Si(100)-2×1 fully terminated by H–Si–Si–H dimers, reaction Si-H* + SiH3Me → Si-SiH2Me* + H2 (ligand exchange on a hydrogen-ended surface), in-plane supercell area of 1.18 nm² / HSE06-D3(BJ)//r2SCAN+rVV10 with a ωB97M-V cluster correction (remark: not checked against measurements; a lower path may exist; a state may be no true minimum) / E_a,rev (from adsorbed products): 2.64 eV
unsaturated bond on a Si atom bonded to three other Si atoms, close to the interface of HfO₂ on Si(001), 0.7 Å into the Si from interface 2, the lower (001) face of Si against HfO2, total charge 0, reaction: Si-Cl + H2O → Si-OH + HCl / r2SCAN+rVV10 (remark: one path at one site in one model; an end point may not be fully relaxed; more than one step, with one saddle converged; the path dips below its end; not checked against measurements) / reverse barrier: 1.33 eV
Br/Ge(100)-(2×1) with Br-Ge-Ge-Br dimers, etch step (*Ge)2GeBr2 + H2O(g) → (*Ge)GeBr2(OH) + *GeH (H2O breaking the Ge-Ge back bond; once the site has reacted with 1 Br2), simulation cell of 1.28 nm² / RPBE//r2SCAN+rVV10 (remark: r2SCAN+rVV10 missed its lab check on barriers; a higher saddle may lie on the way; includes the strain of a crowded layer; one ligand starts as a bridge to another atom; other bonds change too; the saddle covers only a later part of the step; the saddle covers only part of the step) / reverse barrier: 0.60 eV
a Si dangling bond (backed by one Ge, one O and one Si) near the interface of HfO2/SiO2 on Si0.75Ge0.25(001) strained to Si, 0.6 Å into the Si0.75Ge0.25 from interface 1, the upper (001) face of Si0.75Ge0.25 against SiO2, total charge 0, reaction: Si• + H2O → Si-OH + H / HSE06 hybrid DFT (remark: one path at one site in one model; the released atom ends up bonded, not free; an end point may not be fully relaxed; the path dips below its end; the products have a lower arrangement; not checked against measurements) / reverse barrier: 0.60 eV